C18H26K2N2O4S4 (space group P-1) by r2SCAN + spin-orbit coupling → energy separation of the spin-split valence bands 0.00 meV, VB spin-splitting coefficient α 0.00 eV Å, CB spin splitting 0.00 meV, spin-splitting parameter α of the conduction band 0.00 eV Å
Ca3BiP (space group Pnma) by r2SCAN + spin-orbit coupling → energy separation of the spin-split valence bands 0.00 meV, VB spin-splitting coefficient α 0.00 eV Å, CB spin splitting 0.00 meV, spin-splitting parameter α of the conduction band 0.00 eV Å
Ag2SiSe3 (space group Cmc21) by r2SCAN + spin-orbit coupling → energy separation of the spin-split valence bands 26 meV, VB spin-splitting coefficient α 0.15 eV Å, CB spin splitting 0.00 meV
BaLuGe4N7 (space group P63mc) by r2SCAN + spin-orbit coupling → energy separation of the spin-split valence bands 0.00 meV, CB spin splitting 0.00 meV
KLuSiS4 (space group P21) by r2SCAN + spin-orbit coupling → energy separation of the spin-split valence bands 4 meV, CB spin splitting 3 meV
LaCeAsO2 (space group I4mm) by r2SCAN + spin-orbit coupling → energy separation of the spin-split valence bands 51 meV, VB spin-splitting coefficient α 0.62 eV Å, CB spin splitting 110 meV
Al4SnS7 (space group Pmn21) by r2SCAN + spin-orbit coupling → energy separation of the spin-split valence bands 0.00 meV, CB spin splitting 0.00 meV, spin-splitting parameter α of the conduction band 0.15 eV Å
Li2CN2 (space group I4/mmm) by r2SCAN + spin-orbit coupling → energy separation of the spin-split valence bands 0.00 meV, VB spin-splitting coefficient α 0.00 eV Å, CB spin splitting 0.00 meV, spin-splitting parameter α of the conduction band 0.00 eV Å
SrBiGaO5 (space group C2/c) by r2SCAN + spin-orbit coupling → energy separation of the spin-split valence bands 0.00 meV, VB spin-splitting coefficient α 0.00 eV Å, CB spin splitting 0.00 meV, spin-splitting parameter α of the conduction band 0.00 eV Å
K5RhO4F2 (space group Amm2) by r2SCAN + spin-orbit coupling → energy separation of the spin-split valence bands 0.00 meV, CB spin splitting 0.00 meV
BaSbF7 (space group P-1) by r2SCAN + spin-orbit coupling → energy separation of the spin-split valence bands 0.00 meV, VB spin-splitting coefficient α 0.00 eV Å, CB spin splitting 0.00 meV, spin-splitting parameter α of the conduction band 0.00 eV Å
CdS (space group R3m) by r2SCAN + spin-orbit coupling → energy separation of the spin-split valence bands 0.00 meV, CB spin splitting 0.00 meV